DFT results

crystal  space group  case  method  remark  highest zone-center phonon [cm⁻¹]
In2PdRhTi2Zn2  P-4m2, #115  -  DFT (PBEsol)  without LO-TO splitting  247
Cd6S4SeTe  P3m1, #156  -  DFT (PBEsol)  without LO-TO splitting  288
FeInLa2O6  R-3, #148  -  SevenNet-l3i5 (machine-learned potential)  not the ground state; without LO-TO splitting  582
Cl6CsV  F-43m, #216  -  DFT (PBEsol)  without LO-TO splitting  339
Ru3Zr5  P4/mmm, #123  uniaxially strained by -2.25% along [110], zero transverse strain  r2SCAN meta-GGA  without LO-TO splitting  255
SnTa5  Cmmm, #65  -  MACE-MPA-0 (machine-learned potential)  without LO-TO splitting  181
CuPN2  I-42d  -  r2SCAN meta-GGA  without LO-TO splitting  1027
AlAsO4  I41/amd, #141  -  r2SCAN meta-GGA  without LO-TO splitting  954
AlAsSeSi  P3m1, #156  uniaxially strained by +2% along [11-20], zero transverse strain  rVV10  without LO-TO splitting  472
CaHf2O7Zr  C2, #5  (001)-plane biaxial strain: +2%, cell clamped out of plane  HSE06 hybrid DFT  without LO-TO splitting  816
C3V2W2  Imm2, #44  -  DFT (PBEsol)  without LO-TO splitting  786
Se4Sn3Te2  P-3m1, #164  uniaxially strained by +0.8% along [11-20]  r²SCAN+D3(BJ)  without LO-TO splitting  242